When Bi2GeO5 [Cmc21] (-1.2% uniaxial strain along [010]) is calculated with DFT (r2SCAN), the longest distance from O to its first shell of neighbours is 2.779 Å and the mean transverse strain is 0.310 %.